Computed values

monoclinic Ca4TeSe3 [P2/c]
functional: r2SCAN and r2SCAN+rVV10
high-frequency dielectric constant ε_∞: 5.35
lattice contribution to the static dielectric constant: 5.94
refractive index: 2.31
linear birefringence: 0.003
normal-incidence reflectance below the band gap: 0.157
electronic polarizability α_e: 30.9 Å³ per formula unit

monoclinic C8H8Cl2CoN2S2 [C2/c]
functional: HSE06
high-frequency dielectric constant ε_∞: 3.51
refractive index: 1.87
linear birefringence: 0.518
normal-incidence reflectance below the band gap: 0.092
electronic polarizability α_e: 30.7 Å³ per formula unit

tetragonal Sc2WO6 [P4_2/mnm]
functional: HSE06
high-frequency dielectric constant ε_∞: 4.58
refractive index: 2.14
linear birefringence: 0.089
normal-incidence reflectance below the band gap: 0.132
electronic polarizability α_e: 13.7 Å³ per formula unit

rhombohedral YAg3S3 [R-3]
functional: r2SCAN
high-frequency dielectric constant ε_∞: 7.49
lattice contribution to the static dielectric constant: 16.6
refractive index: 2.74
linear birefringence: 0.055
normal-incidence reflectance below the band gap: 0.216
electronic polarizability α_e: 24.6 Å³ per formula unit